Calculated properties

With r2SCAN, we obtain for Sc4Ir2Ga [R-3m] (remark: metallic, and in good metals electrons carry most of the heat) a B/G ratio of 2.99, a longitudinal wave velocity of 4.69 km s⁻¹, a shear sound velocity of 2.25 km s⁻¹, a Debye sound velocity vD of 2.53 km s⁻¹, a Debye temperature of 282 K and a lower limit of lattice thermal conductivity of 0.72 W/(m K).
With r2SCAN, we obtain for Nb3AsSe3 [P63/m] (remark: metallic, and in good metals electrons carry most of the heat) a B/G ratio of 1.71, a longitudinal wave velocity of 4.83 km s⁻¹, a shear sound velocity of 2.77 km s⁻¹, a Debye sound velocity vD of 3.07 km s⁻¹, a Debye temperature of 328 K and a lower limit of lattice thermal conductivity of 0.74 W/(m K).
Calculations on SrZrO3 [R-3] with r2SCAN yield a B/G ratio of 2.39, a longitudinal wave velocity of 6.22 km s⁻¹, a shear sound velocity of 3.22 km s⁻¹, a Debye sound velocity vD of 3.61 km s⁻¹, a Debye temperature of 436 K and a lower limit of lattice thermal conductivity of 1.2 W/(m K).
Calculations on Y6RuIr5 [Immm] with r2SCAN (remark: metallic, and in good metals electrons carry most of the heat) yield a B/G ratio of 2.74, a longitudinal wave velocity of 4.28 km s⁻¹, a shear sound velocity of 2.12 km s⁻¹, a Debye sound velocity vD of 2.38 km s⁻¹, a Debye temperature of 262 K and a lower limit of lattice thermal conductivity of 0.65 W/(m K).
With r2SCAN, we obtain for Sc2Ir3ZnSi4 [P-4m2] (remark: metallic, and in good metals electrons carry most of the heat) a B/G ratio of 4.24, a longitudinal wave velocity of 5.02 km s⁻¹, a shear sound velocity of 2.13 km s⁻¹, a Debye sound velocity vD of 2.41 km s⁻¹, a Debye temperature of 285 K and a lower limit of lattice thermal conductivity of 0.82 W/(m K).
Calculations on YNi5Si2 [Immm] with r2SCAN (remark: metallic, and in good metals electrons carry most of the heat) yield a B/G ratio of 2.05, a longitudinal wave velocity of 6.26 km s⁻¹, a shear sound velocity of 3.41 km s⁻¹, a Debye sound velocity vD of 3.80 km s⁻¹, a Debye temperature of 480 K and a lower limit of lattice thermal conductivity of 1.3 W/(m K).
Calculations on triclinic (NH4)2Mo4O13 with r²SCAN+rVV10 yield a B/G ratio of 2.17, a longitudinal wave velocity of 3.98 km s⁻¹, a shear sound velocity of 2.13 km s⁻¹, a Debye sound velocity vD of 2.37 km s⁻¹, a Debye temperature of 321 K and a lower limit of lattice thermal conductivity of 0.94 W/(m K).
Calculations on MgNiN [P4/mmm] with r2SCAN (remark: metallic, and in good metals electrons carry most of the heat) yield a B/G ratio of 1.74, a longitudinal wave velocity of 7.27 km s⁻¹, a shear sound velocity of 4.15 km s⁻¹, a Debye sound velocity vD of 4.61 km s⁻¹, a Debye temperature of 608 K and a lower limit of lattice thermal conductivity of 1.7 W/(m K).
With r2SCAN, we obtain for TaZn2 [P63/mmc] (remark: metallic, and in good metals electrons carry most of the heat) a B/G ratio of 1.61, a longitudinal wave velocity of 5.10 km s⁻¹, a shear sound velocity of 2.97 km s⁻¹, a Debye sound velocity vD of 3.30 km s⁻¹, a Debye temperature of 402 K and a lower limit of lattice thermal conductivity of 1.0 W/(m K).
Calculations on Nb6VFe [I4/mmm] with r2SCAN (remark: metallic, and in good metals electrons carry most of the heat) yield a B/G ratio of 3.48, a longitudinal wave velocity of 5.23 km s⁻¹, a shear sound velocity of 2.39 km s⁻¹, a Debye sound velocity vD of 2.69 km s⁻¹, a Debye temperature of 314 K and a lower limit of lattice thermal conductivity of 0.85 W/(m K).
Calculations on Hf4In2CN [P-3m1] with r2SCAN (remark: metallic, and in good metals electrons carry most of the heat) yield a B/G ratio of 1.60, a longitudinal wave velocity of 4.77 km s⁻¹, a shear sound velocity of 2.79 km s⁻¹, a Debye sound velocity vD of 3.09 km s⁻¹, a Debye temperature of 357 K and a lower limit of lattice thermal conductivity of 0.87 W/(m K).
With r2SCAN, we obtain for HfRhPdZn [I-4m2] (remark: metallic, and in good metals electrons carry most of the heat) a B/G ratio of 2.64, a longitudinal wave velocity of 4.76 km s⁻¹, a shear sound velocity of 2.39 km s⁻¹, a Debye sound velocity vD of 2.68 km s⁻¹, a Debye temperature of 320 K and a lower limit of lattice thermal conductivity of 0.86 W/(m K).
With r2SCAN, we obtain for Ni2CuGa2 [P4/mbm] (remark: metallic, and in good metals electrons carry most of the heat) a B/G ratio of 3.31, a longitudinal wave velocity of 5.10 km s⁻¹, a shear sound velocity of 2.37 km s⁻¹, a Debye sound velocity vD of 2.67 km s⁻¹, a Debye temperature of 343 K and a lower limit of lattice thermal conductivity of 1.0 W/(m K).
With r2SCAN, we obtain for Fe3Co [P4/nmm] (remark: metallic, and in good metals electrons carry most of the heat) a B/G ratio of 1.97, a longitudinal wave velocity of 6.28 km s⁻¹, a shear sound velocity of 3.46 km s⁻¹, a Debye sound velocity vD of 3.85 km s⁻¹, a Debye temperature of 508 K and a lower limit of lattice thermal conductivity of 1.4 W/(m K).
With r2SCAN, we obtain for La4CuAl3O12 [Im-3m] a B/G ratio of 1.54, a longitudinal wave velocity of 7.56 km s⁻¹, a shear sound velocity of 4.46 km s⁻¹, a Debye sound velocity vD of 4.94 km s⁻¹, a Debye temperature of 661 K and a lower limit of lattice thermal conductivity of 1.9 W/(m K).
Calculations on KVO2(IO3)2·H2O [P212121] with r2SCAN yield a B/G ratio of 1.94, a longitudinal wave velocity of 3.36 km s⁻¹, a shear sound velocity of 1.86 km s⁻¹, a Debye sound velocity vD of 2.07 km s⁻¹, a Debye temperature of 255 K and a lower limit of lattice thermal conductivity of 0.67 W/(m K).